compound; symmetry; system; theory; remark; S (900 K, doping 1e+18 cm⁻³) [μV/K]; S (900 K, doping 1e+19 cm⁻³) [μV/K]; S (900 K, doping 1e+20 cm⁻³) [μV/K]; S (900 K, doping 1e+21 cm⁻³) [μV/K]
orthorhombic PdPS; Pbcn, no. 60; mobile holes (h⁺); HSE06+SOC; -; 804; 606; 407; 206
SrCa3Hf4O12; Pm; holes; HSE06+SOC; -; 844; 646; 449; 258
tetragonal CsAuBr3 perovskite; I4/mmm; electrons; r²SCAN+SOC; The undoped crystal's own electrons and holes change the coefficient by 10 μV/K or more up to 10¹⁹ per cm³ at 600 K and up to 10¹⁹ at 900 K, and the second set's often at heavier doping and lower temperature too. Those values hang on the gap, and on giving electrons and holes the same relaxation time. r2SCAN usually makes a gap too narrow. HSE06 gives these bands a gap of 0.72 eV; -30; -152; -199; -53
orthorhombic Y2S3; Pnma, no. 62; mobile holes (h⁺); r²SCAN+SOC; The undoped crystal's own electrons and holes change the coefficient by 10 μV/K or more up to 10¹⁸ per cm³ at 900 K, and the second set's often at heavier doping and lower temperature too. Those values hang on the gap, and on giving electrons and holes the same relaxation time. r2SCAN usually makes a gap too narrow. HSE06 gives these bands a gap of 1.44 eV; 557; 465; 273; 110